DFT results

* clean (110) surface of molybdenum, reaction Ta(NtBu)(NMe2)3 → C10H26N4Ta* + H* (by C-H scission; Ta(NtBu)(NMe2)3 = (tert-butylimido)tris(dimethylamido)tantalum) at a full inhibitor layer of butanethiol (bound by BuSH → C4H9S* + ½ H2; 5.9 per nm²), less one molecule per cell,, 1.54 nm² cell, gas at 10 Pa: transition-state theory on r²SCAN+rVV10 (remark: not checked against measurements; from a constrained structure, not a true saddle; its electronic state is in doubt; with estimated vibrations) Arrhenius activation energy of the surface reaction starting from the adsorbed state at 250 °C 3.11 eV, log10 A (s⁻¹), reaction from the adsorbed state, 250 °C 9.7, log10 of the first-order rate constant for reaction of the adsorbed species, in s⁻¹, at 250 °C -20.3